Computed values

Formula, Case, Theory, Remark, Shortest adsorbate-surface Si(ads)···F(surf) contact (non-bonded) [Å], Largest change in Si-Si bond length on adsorption [Å], Largest change in Si-Cl bond length on adsorption [Å]
Si₂Cl₆ adsorbed on fluorinated rutile TiO₂(110) with 5.2 terminal and 5.2 bridging F per nm², "coverage 0.87 × 10¹⁴ cm⁻², molecular state", r²SCAN+rVV10, "the surface is metastable, as it has a lower form; at best metastable, as a reacted form is lower in r2SCAN+rVV10", 3.23, 0.037, 0.003